gas-phase dissociation HfCp2Me2 → HfCp2Me + CH3
functional: ωB97M-V//ωB97X-D3(BJ)
remark: not checked against measurements
BDE at 0 K: 2.95 eV

otherwise H-covered 4H-SiC(000-1) with bilayer steps, reaction Br* + H* → HBr(g) (recombinative desorption) at an atom of a step's edge and a top atom bonded to it (Si-Br and C-H), 2.62 nm² cell
functional: r2SCAN+rVV10
remark: the saddle may be that of another motion
E_ZPE(TS) − E_ZPE(initial state): -0.15 eV

bond-breaking step HCOOH* → CHOH* + O* on oxygen-precovered molybdenum (110), 10.7 O nm⁻², 1.12 nm² cell
functional: harmonic transition-state theory on optB88-vdW//rev-vdW-DF2
remark: the same calculation in rev-vdW-DF2 missed its lab check on clean surfaces' barriers; the layer rearranges into a lower form than its reference; the layer has a lower arrangement that the search missed; the barrier may be far too high, as the path may not begin at the reactant's lowest pose; counts from the reactant's rearranged layer; the top may be too high, as its layer is in a higher form than the reactant's
log10 k_f(200 °C) in s⁻¹: 0.4
log10 k_f(300 °C) in s⁻¹: 2.5
log10 k_f(400 °C) in s⁻¹: 4.0

free-standing HfO2 slab (parent phase: polar orthorhombic Pca21, orientation: (111), cation layers: 5), polar axis c, with 1 × (O replaced by N on the positive face and H⁺ added on the negative face) per 45 Å² cell
functional: r2SCAN+rVV10
remark: not checked against measurements
mean bond length of N bound to 4 cations (inside the film): 2.13 Å
mean Bader charge of N bound to 4 cations (inside the film): -1.66 e

hydroxylated bixbyite In2O3(111), with 3.4 bridging OH per nm², reaction OH* + aniline → NHPh* + H2O (surface group's replacement), 1.78 nm² cell
functional: rev-vdW-DF2//r2SCAN+rVV10
remark: not checked against measurements; the product isn't quite the equation's
net reaction energy including product desorption, from separated reactants to separated products: 0.42 eV
energy of reaction from isolated reactants to adsorbed products, before any product desorbs: -0.67 eV
desorption energy of the gaseous product: 1.10 eV

m-ZrO2 (011) slab in vacuum (P21/c, 5 cation layers), bare
functional: one-shot HSE06 on r2SCAN+rVV10 orbitals and geometries
remark: not checked against measurements
surface formation energy (mean of both faces): 1.63 J m-2
energy with respect to the bulk monoclinic (P21/c) phase: 770.1 meV per cation

SiCl(CH3)2* dissociation to Si(CH3)2* + Cl* at the (111) surface of copper
functional: optB88-vdW//rev-vdW-DF2
remark: the same calculation in rev-vdW-DF2 missed its lab check
activation energy (E_a) relative to the adsorbed reactant state: 0.31 eV

hydroxylated MgO(111), with 13.1 bridging OH per nm², band of the O-H stretch of weakly hydrogen-bonded OH bonded to three Mg and Mo (2 modes per cell) at the reacting site after the step O-H* + MoO2Cl2 → O-MoO2Cl* + HCl, 0.9 nm² cell
functional: DFT (PBEsol)
remark: the product may have lower forms
average length of the stretching bonds: 0.976 Å

Y-substituted polar orthorhombic Hf0.5Zr0.5O2 with Y on 12.5% of cation sites and 3.12% of the O sites vacant to compensate it, (001) film at -2% biaxial strain, one quasi-random Hf14Zr14Y4O62 cell, single domain, axis 1 the long one and 3 along the polarization as counted from fluorite
functional: DFT (PBEsol)
remark: not checked against measurements
stiffness tensor element c11: 374 GPa
stiffness tensor element c22: 384 GPa
stiffness tensor element c33: 407 GPa
stiffness tensor element c23: 151 GPa
stiffness tensor element c13: 135 GPa
stiffness tensor element c12: 188 GPa

the reaction CHCC(C)CC* → CCCC* + CHC* on Ru(10-11)
functional: r2SCAN+rVV10//rev-vdW-DF2
remark: the same calculation in rev-vdW-DF2 missed its lab check
activation energy (E_a) relative to the adsorbed reactant state: 1.00 eV

an intermediate of the gas-phase addition MoO2I2 + HCHO → Mo(HCOO)(OH)I2, singlet, whose only reacting bonds are the old H-C and the new C-O
functional: ωB97M-V//ωB97X-D3(BJ)
remark: not checked against measurements
H_rel (298 K, separated reactants as zero): 12.3 kJ mol⁻¹

Ga2O3 in the amorphous phase, Ga atom (bonded to 4 O; to 5 O without the defect; 2.11 Å from the defect) at an O vacancy (charge +2; the missing O was bonded to 3 Ga; nearest metals Ga at 1.9 Å, Ga at 2.1 Å, Ga at 2.3 Å, Ga at 3.0 Å and Ga at 3.1 Å)
functional: r2SCAN meta-GGA
remark: such values missed their lab check; a learned potential made the glass; includes a lasting rearrangement of the glass
quadrupole interaction constant C_Q of the ⁷¹Ga nucleus: 16.8 MHz
quadrupolar asymmetry parameter η_Q: 0.26

alpha-quartz SiO2 (P3221), P on Si's site next to interstitial O, charge +1, atom: P with 4 O at 1.52 to 1.58 Å, part of the defect
functional: PBEsol ΔSCF on r2SCAN geometries
remark: such values missed their lab check, which had only other elements
P 2p core-level binding energy shift relative to substitutional P on the Si site in charge state +1: -0.17 eV

reaction Cu(iPr-amd)* → Cu* + iPr-amd* on Al-terminated θ-CuAl2(001) precovered with 6.6 CH3 per nm², 1.83 nm² cell, iPr-amd: N,N'-diisopropylacetamidinate
functional: harmonic transition-state theory on RPBE//rev-vdW-DF2
remark: the surface itself rearranges; the layer rearranges into a higher form than its reference, and a lower one may exist; may be too fast, as any rise to the separated fragments isn't counted
log10 k_f(200 °C) in s⁻¹: -0.6
log10 k_f(300 °C) in s⁻¹: 1.7
log10 k_f(400 °C) in s⁻¹: 3.4
common logarithm of the reaction probability per surface collision from the gas phase at 300 °C, layer blocking not included: -18.1

CdTe (F-43m), coherent twin boundary on (111), a rotation twin
functional: HSE06 on r2SCAN geometries
remark: not checked against measurements
fault energy per unit area: 4.6 mJ/m²

aqueous-phase reaction [Sn(NH3)(H2O)5]²⁺ + NH3 → [Sn(NH3)2(H2O)2]²⁺ + 3 H2O
functional: PBE0-D3(BJ)/SMD//B3LYP-D4 with no outer waters
remark: the same calculation in ωB97M-V/SMD missed its lab check; the method's mean absolute error on like measurements is 8.8 log units
log10 of the stability constant at 25 °C: 8.4